bridgmanite (MgSiO3) [Pnma], Cr substituting for Mg, 1 in 8 by TM (remark: doubtful: it includes the strain energy of another functional's geometry) → substitution energy 4.01 eV
Cd3Zn2Se3Te2 [Cm, No. 8] by r²SCAN → volume 28.6 Å³ per atom
Al2BP2As (100) surface [I-4m2, No. 119], 5.5 Å film by HSEsol (remark: doubtful) → work function 5.44 eV
Sc4SiTe3 [I4/mmm], Ni substituting for Si, 1 in 4 by BEEF-vdW → density of states within about 0.4 eV of the Fermi level 0.480 states/eV per atom
Ca2ZnO3 [Cmc21, No. 36], substitutional S impurity at the O site (S_O) (4-fold site), 1 in 24 by r²SCAN → lattice constant a 11.21 Å, lattice constant b 6.641 Å, lattice constant c 4.822 Å, change in volume per atom 1.958 %
SrYO [C2/m, No. 12] by GAM → density of states within about 0.4 eV of the Fermi level 0.738 states/eV per atom
CdHgS2 [I-42d], (110) surface, 4.1 Å film by GGA-PBEsol → surface energy 0.27 J/m²
Mg3Ga2Al (010) surface [Ibam, No. 72], 7.1 Å film by HSE → work function 3.63 eV
WPt9In2 [P4/mmm, No. 123] by HSE (remark: doubtful: it includes the strain energy of another functional's geometry) → energy of formation -0.48 eV per atom
Ti2TaNbO8 (010) surface [Immm, No. 71], 9.9 Å film by r²SCAN → net moment 0.17 μB per atom
MgZnS2 [Cm] by r²SCAN → volume 21.0 Å³ per atom
α-SnO [P4/nmm, No. 129], 2D form, 3 layers by rev-vdW-DF2 → ionization potential 4.54 eV [expt.: SnO (P4/nmm): ionisation energy 4.65 eV (film, p-type, measured in air, photoelectron spectroscopy in air)]